DFT results

When the F–F complex (F$_{\mathrm{O}}$–F$_{\mathrm{i}}$) in m-zirconium oxide (charge +1, spin 1/2, on the O site with 3 Zr at a mean 2.09 Å, about C1 symmetry, nucleus: Zr with 7 O at 2.05 to 2.27 Å, 3.53 Å from the atom with the most spin) is calculated with r2SCAN on HSE06 geometries, the C$_Q$(⁹¹Zr) is -19.6 MHz and the site spin magnetisation (Voronoi-cell integration) is -0.001 electrons.